Calculated properties

N replacing O near the amorphous SiO₂/amorphous InGaZnO₄ interface (structural model 2) (1.5 Å into the amorphous InGaZnO4 from interface 1) was studied in TASK (remark: one site in one model; a metastable level in HSE06; the glass itself may hold the carrier; the defect moves or rebonds away from this site; a nearby site is lower; a lower state of another sort isn't counted; includes a wider rearrangement of the stack; an unsure charge correction; the same calculation in HSE06 missed its lab check), where its (+4/+3) charge transition level above the VBM of amorphous InGaZnO₄ equals 2.32 eV.